First-principles data

Formula; Symmetry; Theory; Remark; Fermi surface area summed over both spins [Å⁻²]; Mean Fermi velocity [×10⁵ m/s]; Density of states at the Fermi level [states/(eV atom)]
HfOsGe; No. 189; TASK; "not checked against measurements; the lattice has imaginary phonons at 295 K in one or more functionals"; 18.9; 6.17; 0.361